Crystal & Symmetry & Theory & Result \\
\hline
TaW2MoP4 & C2 & WC & D(E) averaged from about 0.2 eV below to about 0.2 eV above EF 0.501 states/eV per atom \\
rhombohedral MgSc2SiO6 & R3, rhombohedral & GW (G₀W₀@HSE06) & calculated minimum direct energy gap 7.984 eV \\